First-principles data

formula  space group  system  measured  method  remark  result
TeSe2  C2/m  -  -  rVV10  -  average volume per atom 28.5 Å^3/atom
TaTiHf3NbSi4  Pm  -  -  GGA-PBEsol  -  average volume per atom 16.4 Å^3/atom
V5Cu  Cmmm  -  -  r2SCAN+D3(BJ)-ATM  -  average volume per atom 12.9 Å^3/atom
In4AlPAs4  Imm2  at 1.5 GPa  -  GW (G0W0 from PBE)  -  calculated band gap E_g 0.94 eV
Cu3O  P-31m  at 3 GPa  -  SevenNet-l3i5 (machine-learned potential)  doubtful: it relaxed to a cell whose proportions differ from the given one's by over 8%  average volume per atom 10.7 Å^3/atom
Al2CS  P-4m2  -  -  PET-OMAD-S+D3(BJ) (machine-learned potential)  -  min. optical phonon freq. at Γ (imag. as negative) 209.8 cm-1; directionally averaged lattice thermal conductivity κ_L at 300 K 81.48 W/mK; 300 K lattice thermal conductivity (LTC) transverse to the c axis 93.81 W/mK; κ_L along the c axis at 300 K 56.83 W/mK; isotopically pure lattice thermal conductivity κ_pure at 300 K, averaged over x, y and z 83.12 W/mK
KCP  Cc  -  -  GGA-PBEsol  -  unit-cell edge length a 8.182 angstrom; b lattice parameter 4.632 angstrom; c-axis lattice parameter 9.934 angstrom; density 1.486 g/cc; average nearest-neighbor distance 2.018 angstrom; average distance between each P atom and its closest neighbour 1.590 angstrom
Cr3Si-type V3Pt  -  -  a = 4.817 Å (A15)  r2SCAN meta-GGA  -  unit-cell edge length a 4.783 angstrom; density 10.56 g/cc; average nearest-neighbor distance 2.462 angstrom
TaMoSiC3  P3m1  -  -  HSE06 hybrid DFT  -  formation energy 0.22 eV/atom
ZrNbV4  F-43m  on the lattice of TaNbV4  -  HSE06 hybrid DFT  -  calculated band gap E_g 0.00 eV
MgCoGe  P4/nmm  +1.5% (001) biaxial strain, out-of-plane dimension fixed  -  optPBE-vdW  -  min. optical phonon freq. at Γ (imag. as negative) 130.3 cm-1
LiCuAl2S4  I-4  -  -  MS0  doubtful  harmonic average of the effective mass of holes over crystal directions 4.093 m0